Calculated properties

The (31-42) surface of TiMo4Mn3 [R-3m] was studied in r2SCAN, where its surface energy equals 2.54 J/m². Within r²SCAN+rVV10, TiGeNbTe4 [P2_1/c, #14] is found to have a formation energy of -0.59 eV per atom. CsHgBi [Cmcm, #63] was studied in r2SCAN, where its formation energy equals -0.35 eV per atom. Within r2SCAN, RaAg2Au4 [C2/c, #15] is found to have a formation energy of -0.35 eV per atom. Within r2SCAN, TcAg2Zn [P4/nmm, #129] is found to have a volume of 15.7 Å³ per atom. HfMnGe [Pnma, #62] was studied in r2SCAN, where its bulk modulus equals 129 GPa. Within r2SCAN, MgS [P63/m] is found to have a computed band gap of 3.24 eV. Ca2La2O5 [P-1, #2] was studied in the learned potential PET-MAD, at its own relaxed structure and not DFT's, where its volume in a learned potential, at its own relaxed structure equals 15.48 Å³ per atom, its formation energy in a learned potential, at its own relaxed structures equals -3.399 eV per atom and its energy above rivals in a learned potential, at its own relaxed structures equals 81 meV per atom. LiBeTiF7 [Cm, #8] was studied in r²SCAN+U, where its density equals 2.46 g/cm³ and its energy above competing phases equals 28 meV/atom. MgSn5N4 [P-6m2] was studied in r²SCAN+rVV10, where its net magnetic moment equals 0.00 μB per atom. Within r2SCAN, PbMg2O4 [Pnma, #62] is found to have a density of 6.39 g/cm³, an energy above competing phases of 128 meV/atom and a cohesive energy of 4.52 eV/atom. Within r2SCAN, PdGaAl [R-3m, #166] is found to have a density of 6.56 g/cm³, an energy above competing phases of 78 meV/atom, a cohesive energy of 4.05 eV/atom and a states at Fermi level of 0.36 per eV per atom. Within HSE06, NaMn3AlO8 [R-3m, #166] is found to have a computed least direct gap of 3.74 eV, a density of 4.22 g/cm³ and an energy above competing phases of 84 meV/atom. W6Ge [P4/nmm, #129] was studied in r2SCAN, where its formation energy equals 0.04 eV per atom. Within HSE06, TiMoCo2Si2 [I-42d] is found to have a computed band gap of 1.20 eV. MnScThO5 [Pc] was studied in r²SCAN+U, where its formation energy equals -3.41 eV per atom.